DFT results

At the r²SCAN+U level, AlWO4 (Cmmm, no. 65) (at a temperature of 600 K) shows a lattice thermal conductivity of 9.5 W/(m K), an isotopically pure lattice thermal conductivity of 9.5 W/(m K), a lattice thermal conductivity in 100 nm grains of 7.6 W/(m K), a lattice thermal diffusivity of 2.6 mm²/s, an isochoric heat capacity of 3.71 MJ/(m³ K) and a heat capacity weighted anharmonic linewidth percent of frequency of 5.4.
At the r²SCAN+U level, Y2FeSbO7 (Imma, no. 74) (at a temperature of 300 K) shows a lattice thermal conductivity of 2.5 W/(m K), an isotopically pure lattice thermal conductivity of 2.5 W/(m K), a lattice thermal conductivity in 100 nm grains of 2.1 W/(m K), a lattice thermal diffusivity of 0.95 mm²/s, an isochoric heat capacity of 2.62 MJ/(m³ K) and a heat capacity weighted anharmonic linewidth percent of frequency of 4.9.
At the r2SCAN level, Cu2InGaSe4 (I-4, no. 82) (at a temperature of 300 K) shows a lattice thermal conductivity (a) of 6.3 W/(m K), a lattice thermal conductivity (b) of 6.3 W/(m K) and a lattice thermal conductivity (c) of 6.5 W/(m K).
At the r²SCAN+U level, LaMnO4 (P21/c, no. 14) (at a temperature of 300 K) shows a lattice thermal conductivity of 2.1 W/(m K), an isotopically pure lattice thermal conductivity of 2.1 W/(m K), a lattice thermal conductivity in 100 nm grains of 1.8 W/(m K), a lattice thermal diffusivity of 0.91 mm²/s, an isochoric heat capacity of 2.32 MJ/(m³ K) and a heat capacity weighted anharmonic linewidth percent of frequency of 3.2.
At the r²SCAN+U level, MnP2O7 (P-1, no. 2) (at a temperature of 600 K) shows a lattice thermal conductivity (a) of 5.1 W/(m K), a lattice thermal conductivity (b) of 4.0 W/(m K) and a lattice thermal conductivity (c) of 3.2 W/(m K).
At the r2SCAN level, Ba3Si6O12N2 (P-3, no. 147) (at a temperature of 300 K) shows a lattice thermal conductivity (a) of 3.6 W/(m K), a lattice thermal conductivity (b) of 3.6 W/(m K) and a lattice thermal conductivity (c) of 2.1 W/(m K).
According to r²SCAN+rVV10, SrSnOTe (Pnma, no. 62) (at a temperature of 600 K) has a lattice thermal conductivity of 0.69 W/(m K), an isotopically pure lattice thermal conductivity of 0.69 W/(m K), a lattice thermal conductivity in 100 nm grains of 0.62 W/(m K), a lattice thermal diffusivity of 0.44 mm²/s, an isochoric heat capacity of 1.57 MJ/(m³ K) and a heat capacity weighted anharmonic linewidth percent of frequency of 6.7.
At the r²SCAN+U level, tephroite (manganese(II) orthosilicate) (at a temperature of 600 K) shows a lattice thermal conductivity (a) of 1.4 W/(m K), a lattice thermal conductivity (b) of 2.5 W/(m K) and a lattice thermal conductivity (c) of 2.7 W/(m K).